Calculated properties

compound, case, theory, remark, result
the aqueous cleavage of the Si-N bond of Si(NH2)2(OH)-N(SiH3)2 (a cluster model of silicon nitride) by F⁻ with NH4⁺, "3 further explicit waters, etchant at 1 mol/L, its parts already together, an alternative to the lowest path found, associative path", ωB97M-V/SMD//B3LYP-D4, this method missed its lab check; ωB97M-V's Si-N barriers are far below those from measured etch rates, Gibbs energy barrier at 25 °C (largest rise from the reactants or any minimum reached first) 84.9 kJ/mol
amorphous In-Zn oxide (In:Zn = 2:1), "In atom (bonded to 6 O; to 5 O without the defect; 3.51 Å from the defect) at interstitial H (charge -1; as H on metal; nearest metals Zn at 1.7 Å, In at 1.9 Å, In at 2.7 Å, In at 3.1 Å and In at 3.2 Å)", r2SCAN, "not checked against measurements; a learned potential made the glass; usually not the lowest form at this charge; without the cell's charged background, about 0.2 eV higher per unit of positive charge; with the core hole its sign may differ", initial-state In 1s binding-energy shift (relative to its element's mean in the defect-free film) -0.13 eV; initial-state In 1s binding-energy shift (relative to the same atom without the defect) -0.28 eV
bare RuO₂(110) surface, "ordered monolayer of the thiol C12H26S (R-SH → RS* + H*, R = dodecyl, H* on a surface anion), grafting density 2.55 molecules/nm², 1 per simulation cell", optB88-vdW on rev-vdW-DF2 geometries, "not checked against measurements; r2SCAN+rVV10's magnetism here may be an artefact; without spin, though the layer may be magnetic", "reaction energy per molecule (from the uncoated surface and the gas, negative if favourable) -3.68 eV"
tetragonal GeO₂, "O vacancy, total magnetization (μB): 0 for q = +2, 1 for q = +1", HISS + one-dimensional multiphonon theory with HSE06 coupling, "one charge is never the lowest (negative U); from an extrapolated curve; near or past the s-wave limit, so it only shows fast capture; such values missed their lab check badly, and real capture can be far faster", direct multiphonon capture cross-section at 300 K (electron capture at charge +2) 7.1e-12 cm²
Si on Hf's site near the interface of monoclinic HfO2(001) on amorphous SiO2, "5.8 Å into monoclinic HfO₂ from interface 1, site bonded to 7 O", TASK, one site in one model; includes a wider rearrangement of the stack; involves a charge at which the stack's own anions bond to each other; its depth differs with its charge; the same calculation in HSE06 missed its lab check, effective correlation energy U (charge +1) -0.41 eV
bare Au(111) surface, "ordered monolayer of the alcohol C12H26O (R-OH → RO* + ½ H2, R = dodecyl)", r²SCAN+rVV10 on rev-vdW-DF2 geometries, "not checked against measurements; without the herringbone reconstruction; a small difference, which magnifies errors", "reaction energy per added molecule (on going from 3.92 to 4.58 per nm², negative if favourable) -0.4 eV; reaction energy per added molecule (on going from 4.58 to 5.49 per nm², negative if favourable) 0.0 eV"
monoclinic HfO₂, "complex of a W atom occupying a Hf lattice site and interstitial H, charge +1, spin 1, about C1 symmetry, nucleus: Hf with 7 O at 2.04 to 2.25 Å, 3.36 Å from the atom with the most spin, the lower in isotropic coupling's size of 2 such", r²SCAN on HSE06 geometries, hardly checked against measurements for such a metal; the isotropic part lacks core polarization, isotropic ¹⁷⁷Hf hyperfine coupling a 6.64 MHz; axial ¹⁷⁷Hf hyperfine coupling b (A∥ = a + 2b) 0.24 MHz
pristine bixbyite-type In₂O₃(111), "surface O atom (bonded to 3 In, and to C of the adsorbate; 0.1 Å above the adsorbate-free surface's top heavy atom) beside intact adsorbed acetic acid, surface coverage 0.56 nm⁻²", PBEsol ΔSCF on r²SCAN+rVV10 geometries, "at best metastable, as a reacted form is lower", "core-level O 1s binding energy (from the vacuum level of the adsorbate-free surface, calibrated to one measured line) 535.70 eV; core-level O 1s binding-energy shift (relative to the substrate's own line) 0.60 eV"
the reaction Ru(acac)3* → Ru(acac)2* + acac* on Ru(10-15) precovered with 1.2 acac per nm², "1.69 nm² cell, acac: acetylacetonate", optB88-vdW//rev-vdW-DF2, "the same calculation in rev-vdW-DF2 missed its lab check on clean surfaces' barriers; the barrier may be far too high, as the path may not begin at the reactant's lowest pose", "activation barrier from the adsorbed reactant 0.50 eV; energy of the transition state relative to the gas-phase reactant -4.06 eV; energy of the transition state less that on the clean surface, both relative to the gas 0.81 eV"
AlN, "complex of a Ga atom occupying an Al lattice site and an Y atom occupying an Al lattice site, charge state 0", r2SCAN, -, Bader charge of N (one atom 1.3 Å from the defect's centre) -2.10 e; Bader charge of N (one atom 2.2 Å from the defect's centre) -2.29 e; Bader charge of N (mean over 2 atoms 2.5 Å from the defect's centre) -2.21 e; Bader charge of N (mean over 2 atoms 3.3 Å from the defect's centre) -2.29 e; Bader charge of N (one atom 3.4 Å from the defect's centre) -2.22 e; Bader charge of Al (mean over 2 atoms 3.9 Å from the defect's centre) 2.42 e
amorphous oxide with a metal composition of In:Ga:Zn = 4:1:1, "O atom (neighbours In at 2.06 Å (which has 5 O), Zn at 2.13 Å (5 O), In at 2.15 Å (6 O), In at 2.29 Å (7 O)), pristine structure from quench run 7, 1 eV line broadening, absolute energy scale set by the measured peak of ZnO", r²SCAN with half a core hole, not checked against measurements; a learned potential made the glass, peak cross-section of the O K-edge absorption (1st of 2 peaks) 1.19 Mb; peak cross-section of the O K-edge absorption (2nd of 2 peaks) 0.98 Mb
gas-phase dissociation Fe(CO)4(NMe3) → Fe(CO)3(NMe3) + CO, -, PBE0-D3(BJ)//ωB97X-D3(BJ), not checked against measurements; the double hybrid and the other functionals disagree, bond dissociation energy at 0 K 1.08 eV
gaseous In(CF3), name: (trifluoromethyl)indium, G0W0@ωB97X-D3(BJ)//ωB97X-D3(BJ), not checked against measurements, "binding energy of occupied level 8 (counted from the highest, with levels of like energy grouped) 22.1 eV; binding energy of occupied level 9 (counted from the highest, with levels of like energy grouped) 25.3 eV; binding energy of occupied level 10 (counted from the highest, with levels of like energy grouped) 36.8 eV; binding energy of occupied level 11 (counted from the highest, with levels of like energy grouped) 39.2 eV"
gaseous GeH3(SiMe3), name: (trimethylsilyl)germane, binary-encounter-Bethe (BEB) theory on Hartree-Fock orbitals with an ωB97M-V threshold, this method missed its lab check, peak total electron-impact ionization cross section 16.6 Å²
a free-standing (011) film of 8 cation layers cut from polar orthorhombic (Pca21) ZrO2, "polar axis c, with 3 × (O added as a peroxide) on each face per 38 Å² cell", PBEsol on r²SCAN+rVV10 geometries, not checked against measurements; includes the effect of the field from its faces' net charge; the bare film is only metastable, "energy change from the bare film (per O added as a peroxide, taking up O2, negative if favorable) 0.296 eV"
hexagonal La₂O₃, Cu atom occupying a La lattice site, r²SCAN with HSE06 band edges, less sure for a partly filled d or f shell; r2SCAN misplaces the host's 4f levels; the host's gap may be too narrow; this method missed its lab check, transition level above valence band (-1/-2) 2.46 eV; transition level below conduction band (-1/-2) 2.83 eV